HSE06+SOC predicts that the In₀.₁₈₇₅Al₀.₇₅Ga₀.₀₆₂₅As/GaAs interface, pseudomorphic on GaAs(001) has an E_c(GaAs) - E_c(In₀.₁₈₇₅Al₀.₇₅Ga₀.₀₆₂₅As) of -0.178 eV, an E_v(In₀.₁₈₇₅Al₀.₇₅Ga₀.₀₆₂₅As) - E_v(GaAs) of -0.358 eV, a calculated E_g(In₀.₁₈₇₅Al₀.₇₅Ga₀.₀₆₂₅As) of 1.84 eV and a calculated E_g(GaAs) of 1.30 eV.